Computed values

CmBr$_2$F (space group R3m)
functional: r2SCAN+rVV10
Bader partial charge averaged over Cm sites: 2.10 e
average Bader charge of Br: -0.65 e
average Bader charge of F: -0.81 e